First-principles data

The reaction MoCl5 → MoCl4* + Cl* at a full inhibitor layer of ethanol (bound by EtOH + OH* → C2H5O* + H2O; 4.7 per nm²) on amorphous Ta2O5 with 4.7 OH per 100 Å² of surface (surface cell area 1.27 nm², p = 10 Pa) was studied in transition-state theory on HSE06-D3(BJ)//r²SCAN+rVV10 (remark: not checked against measurements; an unconfirmed saddle; one patch of a glass that a learned potential made; the slab has a lower form; with estimated vibrations), where its base-10 logarithm of the unimolecular rate constant from the adsorbed state in s⁻¹ at 400 °C equals 10.0.

A Ga atom (with a share of the trapped electrons; neighbours O at 1.84, 1.89 and 1.97 Å; nearest metal In at 2.71 Å; 2.24 Å from the defect) at an O vacancy holding one H (charge -1; as H on metal; the missing O was bonded to 2 In and 2 Ga; nearest metals Ga at 1.8 Å, Ga at 2.2 Å, In at 2.3 Å, In at 2.3 Å and Ga at 3.4 Å) in In-Ga-Zn oxide (amorphous, 4:1:1 metal atomic ratio) was studied in r2SCAN (remark: a learned potential made the glass; the structure isn't a minimum in HSE06; it may ionize in a larger cell; metals trap two of the electrons, and in HSE06 such forms are almost never as stable as charge +1), where its excess s-electron population in the atomic sphere over that of the same atom in the absence of the defect equals 0.07.

the gas-phase reaction Si5H12 + H2O → Si(SiH3)3(OH) + SiH4 was studied in ωB97M(2)//PBE0-D3(BJ) (remark: not checked against measurements), where its reaction enthalpy ΔHr at T = 298 K equals -47.9 kJ/mol.

water attack on cluster-modeled SiGe (GeHF2-SiH3) with Ge-Si bond rupture in aqueous solution (in neat water with 3 additional explicit waters, associative route) was studied in LC-ωPBE-D3(BJ)/SMD//B3LYP-D4 (remark: this method missed its lab check; ωB97M-V's barriers for Ge and SiGe are far above those from measured etch rates), where its maximum Gibbs energy rise from the reactants or any minimum to a later transition state at 25 °C equals 172.8 kJ/mol and its per-bond log10 TST rate (rate in s⁻¹) in water alone at T = 25 °C equals -17.5.

Within transition-state theory on optB88-vdW//r²SCAN+rVV10, the reaction O-[C4H12NSi]* + Hf(OiPr)4 → O-Hf(OiPr)3* + [C4H12NSi]OiPr (Hf(OiPr)4 = tetraisopropoxohafnium) at a full inhibitor layer of bis(dimethylamino)dimethylsilane (bound by SiMe2(NMe2)2 + H* → SiC4H12N* + C2H7N; 2.1 per nm²), less one molecule per cell, on amorphous SiO2 with 4.1 OH per 100 Å² of surface (surface cell area 1.45 nm², p = 10 Pa) (remark: not checked against measurements; an unconfirmed saddle; crowded by its periodic images; one patch of a glass that a learned potential made; the reference layer relaxed to a lower form; the slab has a lower form; with estimated vibrations) is found to have a base-10 logarithm of the unimolecular rate constant from the adsorbed state in s⁻¹ at 250 °C of -4.8.

Within r2SCAN, oxygen interstitial (O_i) in amorphous In-Ga oxide with In:Ga = 1:1 (at a site where it rests at charge 0 as a peroxide ion, with O bonded to Ga at 1.93 Å, and O bonded to Ga at 1.87 Å, Ga at 1.91 Å, Fermi level at the conduction band minimum, against ½O2) (remark: a learned potential made the glass; not checked against measurements, and a related check on crystals missed; one site in one model) is found to have an E_form, charge state 0 of 1.23 eV and an E_form, charge state -2 of -0.56 eV.

the reaction Rh(Me-amd)(CO)2(g) + 2 (CH3)2NNH2(g) → Rh(s) + 2 CH3NCH2(g) + 4 HCN(g) + 2 CO(g) + 11/2 H2(g) (Me-amd: N,N'-dimethylacetamidinate) was studied in CCSD(T) with measured sublimation enthalpies, where its enthalpy change of the reaction at 298 K equals 5.40 eV.

Within PBEsol ΔSCF on r²SCAN+rVV10 geometries, a surface Mo atom (bonded to 2 O and 10 Mo, and to Cl of the adsorbate; 1.0 Å below the adsorbate-free surface's top heavy atom) beside reacted AlCl3 (split into AlCl2 (on O) and Cl (on Mo)) on Mo(110)-(2×1) with 0.5 ML of O in threefold hollow sites (θ = 0.89 nm⁻²) (remark: its lab check passed, but had no case like this; other products may be lower) is found to have a Mo 3d5/2 core-level binding energy relative to EF (calibrated against one experimental peak) of 228.32 eV and a Mo 3d5/2 binding energy shift relative to the substrate peak of 0.43 eV.

Within LAK on r²SCAN geometries, a Zn atom (bonded to 5 O; 3.89 Å from the defect) at an O vacancy (charge 0; the missing O was bonded to 1 In, 1 Ga and 2 Zn; nearest metals Zn at 1.5 Å, Ga at 2.0 Å, Zn at 2.3 Å, In at 2.9 Å and Ga at 3.3 Å) in InGaZnO4 in the amorphous phase (remark: such values missed their lab check; a learned potential made the glass) is found to have a C_Q(⁶⁷Zn) of 13.8 MHz.

Within r²SCAN+rVV10, Ta(NMe2)5 adsorbed on a free sheet of graphene (intact molecule, surface coverage 0.77 nm^-2) (remark: not checked against measurements) is found to have an adsorption energy, defined as E(adsorbate/surface) − E(surface) − E(free adsorbate) of -0.73 eV.

A substitutional Se impurity at the O site in monoclinic Ga2O3 (Wyckoff letter i, multiplicity 4, bonded to 3 Ga, mean bond length 1.91 Å) was studied in r2SCAN (remark: this charge state isn't settled), where its shortest Se–Ga bond length, q = 0 equals 2.29 angstrom and its off-centre displacement of the Se atom at charge 0 equals 0.52 angstrom.

A C atom (bonded to 3 H and Al; one of 3 alike) of intact adsorbed AlMe3 on (0001) surface of β-Si3N4 with NH2 and NH coverages of 6.0 and 6.0 nm⁻² (θ = 0.67 nm⁻²) was studied in PBEsol ΔSCF on r²SCAN+rVV10 geometries (remark: its lab check passed, but had no case like this), where its C 1s XPS peak position on a binding-energy scale zeroed at the adsorbate-free surface's vacuum level and calibrated with one measured line equals 287.00 eV.